Task: estimate the HSE06 hybrid DFT result for a Ru_{i} center in sapphire (Al2O3) (charge 0, spin 1, about S6 symmetry, nucleus: Al with 6 O at 1.84 to 1.98 Å, 3.69 Å from the atom with the most spin, mean of 6 alike) (remark: the ground state is unsure).
Answer: e²qQ/h of ²⁷Al -5.32 MHz, quadrupolar asymmetry parameter ηQ 0.48, Voronoi atomic spin population ρ 0.002 electrons, PAW-sphere s spin population of the atom 0.001 electrons, p-projected spin magnetization within the atom's PAW sphere 0.001 electrons and d contribution to the site's PAW-sphere spin magnetisation 0.001 electrons